Simulation summary

the reaction Si3H8* → SiH3SiH2SiH2* + H* on Si-terminated tetragonal MoSi2(112) precovered with 1.8 C6H6 per nm², 1.65 nm² cell by optB88-vdW//rev-vdW-DF2 (remark: the same calculation in rev-vdW-DF2 missed its lab check on clean surfaces' barriers; the clean surface's cell may differ in width) => transition-state destabilisation relative to the clean surface, both energies referenced to the gas (positive = less stable) 0.25 eV
monoclinic HfO2 (space group P21/c), Sc on Hf's site next to interstitial Li, charge +1, spin 1/2, about C1 symmetry, nucleus: O with 3 Hf at 2.04 to 2.16 Å, 2.73 Å from the atom with the most spin by PBEsol on HSE06 geometries => ¹⁷O A_iso -7.41 MHz, anisotropic part b of the ¹⁷O hyperfine interaction (A∥ = a_iso + 2b) -13.7 MHz, spin density integrated over the atom's Voronoi cell 0.088 electrons
MoN (space group Pnma), interstitial fluorine atom, in equilibrium with F2 at 1 bar, compound phases excluded by PBEsol on rescaled r2SCAN geometries (remark: not checked against measurements; the defect's cell may have distorted, which slightly raises its energy) => common logarithm of the equilibrium F-to-host atom ratio in solid solution at 100 °C -36.6, common logarithm of the equilibrium F-to-host atom ratio in solid solution at 400 °C -22.5, common logarithm of the equilibrium F-to-host atom ratio in solid solution at 800 °C -16.0
α-quartz SiO2 (space group P3221), complex of a hafnium atom occupying a silicon lattice site and an oxygen interstitial, charge +2, spin 1, about C1 symmetry, nucleus: O with 2 Si at 1.57 to 1.64 Å, 3.14 Å from the atom with the most spin by hybrid DFT (HSE06) => ¹⁷O A_iso -2.63 MHz, anisotropic part b of the ¹⁷O hyperfine interaction (A∥ = a_iso + 2b) -1.04 MHz, C_Q(¹⁷O) -5.33 MHz, asymmetry parameter η 0.30, spin density integrated over the atom's Voronoi cell 0.008 electrons, integrated s spin density inside the atomic PAW sphere 0.001 electrons
monoclinic ZrO2, complex of a carbon atom occupying an oxygen lattice site and a carbon atom occupying an oxygen lattice site, charge 0, on the O site with 4 Zr at 2.15 to 2.27 Å and the O site with 3 Zr at 2.05 to 2.16 Å, atom: C with 1 C at 1.37 Å and 4 Zr at 2.16 to 2.52 Å, part of the defect by HSE06 ΔSCF on r2SCAN geometries (remark: such values missed their lab check) => C 1s core-level shift with respect to the carbon interstitial in the +4 charge state -9.74 eV
diffusion of the Ti self-interstitial along the coincidence interface of C54 TiSi2(001) with two sheets of graphene, matched at 1:4 surface cells, rotated by 0.1°, graphene strained by -2.8% and -3.4%, with a the shortest axis and c the longest by r2SCAN+rVV10 (remark: the same calculation in r2SCAN missed its lab check; an idealized interface; the defect's lowest form includes an antisite, and might come apart; a path might leave an antisite behind) => migration barrier in the easiest direction minus the bulk's, plus the segregation energy -2.00 eV
GaN, complex of a cadmium atom occupying a gallium lattice site and a zinc atom occupying a gallium lattice site, charge 0, spin 1, about C1 symmetry, nucleus: Ga with 4 N at 1.94 to 1.95 Å, 4.77 Å from the atom with the most spin by hybrid DFT (HSE06) (remark: the isotropic part lacks core polarization) => A_iso(⁶⁹Ga) -39.8 MHz, ⁶⁹Ga anisotropic hyperfine parameter b (A∥ = a + 2b) 0.55 MHz
amorphous In-Ga-Zn-O (In:Ga:Zn = 5:1:3), O atom (of those within 4 Å) whose 1s level changes most at an O vacancy (charge +2) by LAK on r2SCAN geometries (remark: such values missed their lab check; a learned potential made the glass; some sites aren't minima in HSE06; some sites include a lasting rearrangement of the glass) => 27-site mean of the magnitude of C_Q = eQV_zz/h for O-17 3.05 MHz, smallest absolute ¹⁷O quadrupole coupling constant C_Q among 27 sites 1.32 MHz, max abs(C_Q) of ¹⁷O over 27 sites 5.64 MHz, 1σ spread in the magnitude of C_Q(¹⁷O) across 27 sites 1.32 MHz, mean absolute nuclear quadrupole coupling constant C_Q of oxygen-17 across the 6 sites bonded to 2 indium and 2 zinc neighbours 2.36 MHz, mean absolute nuclear quadrupole coupling constant C_Q of oxygen-17 across the 5 sites bonded to 3 indium and 1 zinc neighbours 1.90 MHz
TaN (space group Fm-3m), free-standing (110) nanofilm (thickness 1.09 nm), 7-atomic-layer film with current flowing along [1-10] at 300 K by PBEsol on rescaled r2SCAN geometries (remark: not checked against measurements) => conductance per unit width in the ballistic limit 10.2 G₀/nm, ballistic conductance per unit cross-sectional area 0.727 ×10¹⁵ S/m², specific ballistic conductance (G/A) divided by its bulk value 0.436, electrical conductivity normalized to the bulk value for the same constant relaxation time 0.179, percentage of ballistic conductance carried by majority-spin electrons 57 %
a shorted capacitor of wurtzite ZnO (0001) between Mo(110) electrodes, 8 cation planes thick, bcc Mo strained to fit the film, single domain by r2SCAN+rVV10 (remark: not checked against measurements; an interface reacted; carriers spilled into the film in r2SCAN+rVV10, so barriers and fields reflect a pinned band edge, not the interface) => out-of-plane electric field in the film (negative when opposite to the polarization) 0.6 MV/cm
Zr-substituted Zn2SnO4 (P4122) (3.12% Zn-site substitution, [Zr] = 7.7×10²⁰ cm⁻³), periodically repeated neutral dopants, site with 6 O neighbors and point symmetry 2, r2SCAN lattice constants of the pristine host, no SOC by LAK on r2SCAN geometries (remark: not checked against measurements; another form is close in energy, and other methods may prefer it) => cell volume times rms matrix element of the dopant potential between conduction states separated by 0.63 Å⁻¹ and lying 1.11 eV from the band edge 55 eV Å³
fluorinated bixbyite-type Y2O3(111) with 3.1 F atoms/nm² in bridge sites, surface O atom (bonded to 3 Y, and to Si of the adsorbate; 0.2 Å below the adsorbate-free surface's top heavy atom) beside reacted SiMe3Cl (split into C3H9Si (on O) and Cl (on Y)), surface coverage 0.52 nm⁻² by r2SCAN ΔSCF on r2SCAN+rVV10 geometries (remark: its lab check passed, but had no case like this; other products may be lower) => O 1s binding energy (referenced to the vacuum level of the adsorbate-free surface, calibrated to one measured line) 535.92 eV, binding energy offset of the oxygen 1s photoemission peak from the substrate's own peak 1.94 eV, initial-state part of BE(O 1s) − BE(substrate O 1s) 1.32 eV, core-hole screening contribution to the O 1s BE shift relative to the substrate signal 0.62 eV
Cu3Sn (space group Pmmn), cleavage fracture on (100) planes, β-Cu3Ti-type (D0a) structure, axis choice b < c < a, separation at an interplanar gap of 1.35 Å, CuSn-terminated on one side, Cu-terminated on the opposite side by r2SCAN+rVV10 on r2SCAN geometries (remark: not checked against measurements) => ideal work of separation to form two surfaces relaxed with (1×1) periodicity 2.85 J/m², unrelaxed work of separation (both surfaces combined) 3.21 J/m², peak cohesive stress in unrelaxed cleavage, approximated by the stress at r2SCAN's peak-stress opening 16.9 GPa
one N atom replacing one O atom in amorphous Ga-Zn oxide (Ga:Zn atomic ratio 1:1), mean of the values at the individual sites by HSE06 (relaxed in HSE06) (remark: a learned potential made the glass; not checked against measurements, and a related check on crystals missed; the RPA puts such levels lower in energy) => (1+/1-) CTL below the CBM 1.42 eV
PbS (space group Fm-3m), cleavage on the (111) plane by DFT (r2SCAN) (remark: this method missed its lab check; may depend on the slab's thickness; leaves out plastic flow and lattice trapping) => ideally brittle (Griffith) mode I toughness, minimised over crack front orientation 0.247 MPa m^0.5, maximum Griffith mode-I fracture toughness over crack-front directions 0.25 MPa m^0.5
clean (110) surface of tungsten, etch step CH3F(g) → CH3 (on 3 W) + F (on 1 W) (CH3F breaking its C-F bond), 1.13 nm² supercell by transition-state theory on RPBE//r2SCAN+rVV10 (remark: not checked against measurements; its electronic state is in doubt) => log10 of the reaction rate per free site (s⁻¹) from the gas at 1 Torr and 25 °C -10.7, log10 of the reaction rate per free site (s⁻¹) from the gas at 1 Torr and 250 °C -4.5, log10 of the reaction rate per free site (s⁻¹) from the gas at 1 Torr and 600 °C -0.9
SiH4* decomposition to SiH3* and H* on the (110) face of molybdenum carrying 1.7 acetylacetonate groups per square nanometer, 1.75 nm² cell, acac: acetylacetonate by optB88-vdW//rev-vdW-DF2 (remark: not checked against measurements; the layer rearranges into a higher form than its reference, and a lower one may exist; an adsorbed state may be short-lived; it may split as it lands; the search may have missed a lower arrangement of the layer) => reaction energy for separately adsorbed reactants and products -0.71 eV
gaseous InMeF, name: fluoro(methyl)indium by binary-encounter-Bethe (BEB) theory on G0W0 levels//ωB97X-D3(BJ) (remark: not checked against measurements) => total ionisation cross section σ_ion for 10 eV electrons 0.191 Å², total ionisation cross section σ_ion for 12 eV electrons 0.470 Å², total ionisation cross section σ_ion for 15 eV electrons 1.24 Å², total ionisation cross section σ_ion for 20 eV electrons 3.01 Å², total ionisation cross section σ_ion for 30 eV electrons 5.53 Å², total ionisation cross section σ_ion for 50 eV electrons 7.97 Å²
gallium at the coincidence-lattice interface of copper (111) with the tantalum-terminated (0001) face of WC-type TaN, on the most loosely packed Cu site, 0.66 nm²/solute, 4:3 matched surface cells, rotated 30°, TaN strained by -0.6%/-0.6% by DFT (r2SCAN) (remark: not checked against measurements; an idealized interface, with no sites tried inside the TaN) => dopant or impurity segregation energy, bulk Cu substitutional site as zero (negative if trapped) -0.08 eV
rearranged form of bare β-Si3N4(0001), one impact of a neutral 5 eV Cl atom, incident along the normal, aimed at a point 0.1 Å from the highest Si atom, on a line that passes 0.10 Å from Si 0.6 Å below the top and 1.66 Å from N at the top, slab at 0 K, at the moment of the greatest force on the projectile by RPBE on r2SCAN geometries (remark: not checked against measurements; one trajectory, not a mean) => PE vs. resting slab + distant projectile 3.39 eV
first intermediate in the aqueous cleavage of the Si-O bond of Si(OH)3-OB(OH)2 (a cluster model of borosilicate glass) by HF with HCl, 3 further explicit waters, etchant at 1 mol/L, its parts already together, associative path; at this point: adduct by B3LYP-D4/C-PCM => length of the Si–O bond to the leaving group 1.716 angstrom, length of the new Si-F bond 1.724 angstrom, new bond–leaving group bond angle 176 degrees
amorphous In-Ga-Zn oxide (In:Ga:Zn = 4:2:3), Zn atom (bonded to 4 O; 3.12 Å from the defect) at interstitial H (charge +1; as a hydroxyl; nearest metals In at 2.6 Å, In at 2.7 Å, In at 2.8 Å, In at 2.9 Å and Ga at 3.1 Å) by DFT (r2SCAN) (remark: not checked against measurements; a learned potential made the glass; without the cell's charged background, about 0.2 eV higher per unit of positive charge; with the core hole its sign may differ) => initial-state Zn 1s core-level binding energy shift relative to the Zn average in the defect-free film 0.31 eV, defect-induced initial-state shift in the Zn 1s binding energy of the same atom 0.18 eV
S-for-N substitution at a threefold N bonded to three Ga, close to the interface between SiO2 and the polar faces of GaN, at a depth of 1.1 Å in GaN, measured from interface 2 between its N face (000-1) and SiO2 by hybrid DFT (HSE06) (remark: one site in one model) => net spin magnetic moment in charge state +1 1 μB, nearest-neighbour distance of the S atom (S–Ga), q = +1 2.220 angstrom, IAO partial charge on S (charge state +1) -0.14 e, max. Hirshfeld spin per atom (O, q = +1) 0.76 μB
one Co atom on free-standing graphene with a four-atom hole (one C and its three neighbours) whose 6 rim atoms each carry one H, at the transition state for passing through by r2SCAN+rVV10 => shortest Co-H distance 1.84 angstrom
the reaction CH3OH* → CH3* + OH* on Ru(0001) precovered with 5.9 CH3 per nm², 1.02 nm² cell by harmonic transition-state theory on RPBE//rev-vdW-DF2 (remark: the reactant is unbound in this method, so this means little) => log10(k_f/s⁻¹) at 200 °C -0.3, log10(k_f/s⁻¹) at 300 °C 2.2, log10(k_f/s⁻¹) at 400 °C 4.0
GaAs (space group F-43m), nickel interstitial at the As-core Lomer edge dislocation, Burgers vector 1/2⟨110⟩, line along ⟨110⟩, glide plane (001), core structure: 5/7 ring, one defect per 16.0 Å of line by DFT (r2SCAN) (remark: the crystal between the cell's cores is strongly sheared) => Ni nearest-neighbour distance at the dislocation core (q = 0) 2.35 angstrom, Löwdin Q(Ni), core site, charge state 0 0.53 e, distance from the dislocation core center to the most stable site, q = 0 3.0 angstrom, excess Voronoi volume of its most stable site in the clean dislocation core, for charge state 0 13.1 %
oxygen-vacancy–nitrogen complex near the amorphous HfO2/amorphous SiO2 interface (model no. 2), 1.0 Å from interface 1 on the amorphous HfO2 side by TASK (remark: one site in one model; includes a wider rearrangement of the stack; an unsure charge correction; the same calculation in HSE06 missed its lab check) => (+5/+4) charge transition level above the a-HfO2 VBM 0.87 eV, (+4/+2) charge transition level above the a-HfO2 VBM 1.41 eV, (+4/0) charge transition level above the a-HfO2 VBM 1.32 eV
an extra Sn atom in hydrogenated amorphous silicon carbide (SiC:H) with 42% H, charge 0, mean over cells' lowest sites by HSE06 on r2SCAN geometries (remark: not checked against measurements; the glass is a bond-switching model) => dissolution energy with respect to a free Sn atom -1.12 eV
surface reaction NH3* + Cl* → NH2* + HCl* on the Al-terminated Ni2Al3(10-11) surface by harmonic transition-state theory on RPBE//rev-vdW-DF2 => log10 of the backward rate constant in site⁻¹ s⁻¹ at 300 °C and unit coverages 8.2
Si(100)-(2×1), with one F on each dimer atom, etch step (*Si)2(*SiF)Si• + SF4(g) → (*Si)2(*SiF)SiF + SF3(g) (the dangling bond taking F from SF4), 1.18 nm² cell by HSE06-D3(BJ)//r2SCAN+rVV10 with a ωB97M-V cluster correction (remark: r2SCAN+rVV10 missed its lab check on barriers; a structure isn't fully relaxed; semilocal DFT tends to lower or remove radicals' barriers) => effective activation energy E_a,eff (largest rise from any state to any subsequent state, desorption included) 0.37 eV
NiGa (space group Pm-3m), cleavage fracture on (111) planes, split across an interplanar gap of 0.83 Å, exposing gallium on one face and nickel on the opposite face by r2SCAN+rVV10 on r2SCAN geometries (remark: not checked against measurements) => ideal work of separation to form two surfaces relaxed with (1×1) periodicity 3.77 J/m², unrelaxed work of separation (both surfaces combined) 4.27 J/m², peak cohesive stress in unrelaxed cleavage, approximated by the stress at r2SCAN's peak-stress opening 22.7 GPa
amorphous In-Zn-O with In:Zn = 1:5, O atom (bonded to 1 In and 3 Zn at 1.91 to 2.22 Å) (the higher in coupling of 2 such), no defects, quench #4 by r2SCAN with semicore states (remark: such values missed their lab check; a learned potential made the glass) => nuclear quadrupole coupling constant C_Q of ¹⁷O 3.68 MHz